Simulation summary

compound & space group & method & εp of occupied O states [eV] \\
\hline
Ni4O15Sr8 & P-4m2, #115 & r²SCAN & -2.23 \\
Ba4LaNi3O12 & R-3m, #166 & r²SCAN & -2.01 \\
Ba6Ni3O11 & Immm, #71 & r²SCAN & -1.98 \\
Ni6O29Sr18 & Pmmm, #47 & r²SCAN & -1.70 \\